## TiWB2 [Amm2]
r2SCAN meta-GGA results
formation energy per atom: -0.82 eV atom⁻¹

## CrVO4 [Cmmm]
r2SCAN+U results
formation energy per atom: -2.28 eV atom⁻¹

## lithium zinc nitride (LiZn$_{4}$N$_{3}$) [Cm, No. 8]
r2SCAN meta-GGA results
formation energy per atom: -0.13 eV atom⁻¹

## chromium vanadium oxide (CrV$_{2}$O$_{5}$) [Cc, No. 9]
r2SCAN meta-GGA results
formation energy per atom: -2.57 eV atom⁻¹

## titanium molybdenum tin boride (Ti$_{5}$MoSnB$_{2}$) [Pm, No. 6]
DFT (PBE) results
formation energy per atom: -0.39 eV atom⁻¹

## AgFPbS [P4/nmm, No. 129]
r2SCAN+rVV10 results
formation energy per atom: -1.18 eV atom⁻¹

## rubidium copper gold selenide (Rb$_{2}$CuAuSe$_{2}$) [P2/m, No. 10]
r2SCAN meta-GGA results
formation energy per atom: -0.84 eV atom⁻¹

## magnesium manganese phosphide (MgMn$_{2}$P$_{2}$) [P-3m1, No. 164]
r2SCAN meta-GGA results
formation energy per atom: -0.65 eV atom⁻¹

## potassium nickel oxide (K$_{2}$NiO$_{3}$) [Cmcm, No. 63]
r2SCAN+rVV10 results
formation energy per atom: -1.26 eV atom⁻¹

## cesium rhodium phosphide (Cs$_{3}$Rh$_{4}$P$_{4}$) [P4mm, No. 99]
r2SCAN+rVV10 results
formation energy per atom: -0.70 eV atom⁻¹

## magnesium nickel hydride (MgNiH$_{3}$) [Pm-3m, No. 221]
r2SCAN meta-GGA results
formation energy per atom: -0.19 eV atom⁻¹

## intermetallic YZr$_{3}$Co$_{8}$In$_{4}$ [Pm-3m, No. 221]
r2SCAN meta-GGA results
formation energy per atom: -0.26 eV atom⁻¹

## potarite (HgPd)
r2SCAN meta-GGA results
formation energy per atom: -0.23 eV atom⁻¹
observed: formation enthalpy -11.3 kcal/mol

## HfRhPt [P4/nmm]
r2SCAN meta-GGA results
formation energy per atom: -0.83 eV atom⁻¹

## CsCd4As3 [R-3m]
r2SCAN+rVV10 results
formation energy per atom: -0.34 eV atom⁻¹

## TiWCo2Ge2 [I-42d]
r2SCAN meta-GGA results
formation energy per atom: -0.39 eV atom⁻¹

## K2NaSbS3 [Cc]
DFT (PBE) results
formation energy per atom: -0.94 eV atom⁻¹

## intermetallic TbCoGa [Pnma, No. 62], without spin polarization
DFT (PBE) results
formation energy per atom: -0.48 eV atom⁻¹

## lutetium copper iron oxide (LuCuFeO$_{4}$) [Cm, No. 8]
r2SCAN+U results
formation energy per atom: -2.17 eV atom⁻¹

## Mn2AlB2 MAB phase [Cmmm], no spin
r2SCAN meta-GGA results
formation energy per atom: -0.34 eV atom⁻¹

## lithium thallium oxide (Li$_{3}$TlO$_{2}$) [P4/nmm, No. 129]
r2SCANh results
formation energy per atom: -1.62 eV atom⁻¹

## Cs2KYI6 [Fm-3m]
r2SCAN meta-GGA results
formation energy per atom: -1.72 eV atom⁻¹

## potassium palladium arsenide (K$_{2}$PdAs$_{2}$) [Cmcm, No. 63]
r2SCAN meta-GGA results
formation energy per atom: -0.45 eV atom⁻¹

## pyrite-type tin(IV) oxide [Pa-3, No. 205]
r2SCANh results
formation energy per atom: -1.76 eV atom⁻¹
observed: SnO2 (tetragonal, P42/mnm): formation enthalpy -580.7 kJ/mol (298 K)

## N$_{3}$OTi$_{4}$ [Pm-3m, No. 221]
DFT (PBE) results
formation energy per atom: -1.87 eV atom⁻¹

## intermetallic YMnIr [Imma, No. 74]
r2SCAN meta-GGA results
formation energy per atom: -0.67 eV atom⁻¹

## DyMn6Al6 [Imm2]
r2SCAN meta-GGA results
formation energy per atom: -0.32 eV atom⁻¹

## Cl$_{4}$HN [P-1, No. 2]
r2SCAN+rVV10 results
formation energy per atom: -0.01 eV atom⁻¹

## intermetallic Mn$_{2}$RhPd [Fm-3m, No. 225]
r2SCAN meta-GGA results
formation energy per atom: -0.46 eV atom⁻¹

## barium copper cadmium sulfide (Ba$_{2}$Cu$_{2}$Cd$_{2}$S$_{5}$) [C2/m, No. 12]
HSE06 hybrid DFT results
formation energy per atom: -1.21 eV atom⁻¹

## intermetallic ThPt$_{5}$Sn [R-3m, No. 166]
DFT (PBEsol) results
formation energy per atom: -0.78 eV atom⁻¹

## KNbO$_{6}$SrTi [P4mm, No. 99]
r2SCAN meta-GGA results
formation energy per atom: -3.11 eV atom⁻¹